At the DFT-HSE06 level, HgZnCdSe3 (Cc) (remark: without LO-TO splitting) shows a highest zone-center phonon frequency of 204 cm-1.

At the DFT-r2SCAN level, intermetallic Ti3Mo2Cu (P4/mmm) (remark: without LO-TO splitting) shows a highest zone-center phonon frequency of 287 cm-1.

According to SevenNet-l3i5 (machine-learned potential), BaRuPb2O6 (R-3) (remark: without LO-TO splitting) has a highest zone-center phonon frequency of 594 cm-1.

At the SOGGA level, intermetallic CaMgZn2Al (I-4m2) (under biaxial strain of -1.5% in the (001) plane) (remark: without LO-TO splitting) shows a highest zone-center phonon frequency of 291 cm-1.

At the DFT-HSE06 level, Y3Ag2Ga (P4/mmm) (remark: without LO-TO splitting) shows a highest zone-center phonon frequency of 157 cm-1.

At the DFT-r2SCAN level, LaAgSi (lanthanum silver silicide) (I41md) (+2.4% biaxial strain parallel to (001), zero out-of-plane strain) (remark: without LO-TO splitting) shows a highest zone-center phonon frequency of 273 cm-1.

At the DFT-PBEsol level, CsRbH2S2 (Pm) (+1.5% biaxial strain in the (100) plane) (remark: doubtful: the differences between the cells may be largely numerical noise or rounding; without LO-TO splitting) shows a highest zone-center phonon frequency of 2568 cm-1.

At the r2SCAN+D3(BJ) level, Ba3MoO6 (barium molybdenum oxide) (C2/m) (under biaxial strain of +2% in the (010) plane) (remark: without LO-TO splitting) shows a highest zone-center phonon frequency of 753 cm-1.